Computed values

DFT (PBEsol) run on FrAlGe (space group P4/nmm) finished: bulk modulus K = 13 GPa